Task: estimate the vdW-DF-cx result for CaCd2Zn2Te5 in R3m (under uniaxial strain of +1.5% in the [0001] direction, other dimensions fixed).
Answer: calculated direct gap E_g,dir 0.756 eV

Task: estimate the DSH result for In3Al3Sb2As4 in P3m1.
Answer: calculated band gap E_g 1.0 eV

Q: What does r2SCAN+D3(BJ) give for Ca2ScAuO6 in Fm-3m (remark: without LO-TO splitting)?
A: The highest phonon wavenumber at q = 0 (without LO–TO splitting) is 857 cm-1.

Q: What does DFT-PBEsol give for Ag3TaSSe3 in R3m ((0001) biaxial strain, ε = -0.75%) (remark: without LO-TO splitting)?
A: The highest phonon wavenumber at q = 0 (without LO–TO splitting) is 378 cm-1.

Task: estimate the SevenNet-0 (machine-learned potential) result for Zr3Ti3MgSe2 in P-62m (remark: without LO-TO splitting).
Answer: highest phonon wavenumber at q = 0 (without LO–TO splitting) 319 cm-1

Q: What does DFT-PBEsol give for CuAl2PSe2 in I-4m2?
A: The lowest optical-branch frequency at the BZ center (negative for an imaginary mode) is 63.77 cm-1, the isotropic average of the lattice thermal conductivity tensor at 300 K is 8.847 W/(m K), the phonon thermal conductivity κ_ph in the plane normal to c at 300 K is 10.59 W/(m K) and the direction-averaged lattice contribution to the thermal conductivity at 300 K with every element isotopically pure is 9.009 W/(m K).

Task: estimate the DFT (LDA) result for CuPtSb in F-43m (remark: without LO-TO splitting).
Answer: highest phonon wavenumber at q = 0 (without LO–TO splitting) 183 cm-1

Task: estimate the MACE-MPA-0 (machine-learned potential) result for TiSi2-type RuAl2 (uniaxial [010] strain of -0.75%).
Answer: total energy per atom referenced to zero strain 0.712 meV per atom and uniaxial stress σ (positive in tension) -2.209 GPa